DFT results

Calculations on a free-standing (0001) nanofilm (thickness 1.07 nm) of Ru [No. 194] (thickness: 5 atomic layers, adsorbate: H (ordered, top side only), coverage: 7.9 atoms/nm²) with r2SCAN yield a DOS at EF per conductor atom of 1.09 states/(eV atom).
With PBE0-D3(BJ)/SMD//B3LYP-D4, we obtain for the wet chemical oxidation of the Ge-Si bond in SiGe (cluster model GeH(OH)₂-SiH₃) by aqueous H₂O₂ (multistep oxidation in 1 M etchant with 3 extra explicit solvent waters) (remark: this method missed its lab check) a Gibbs energy of the fourth intermediate relative to the separated reactants (with the bond broken and nothing in its place, 25 °C) of 26.7 kJ/mol, a Gibbs energy of the fifth transition state relative to the separated reactants (Ge-O forms, O-O breaks and 3 H transfers, 25 °C) of 75.9 kJ/mol and a G_rel of the product complex (25 °C, reference: infinitely separated reactants) of -423.7 kJ mol⁻¹.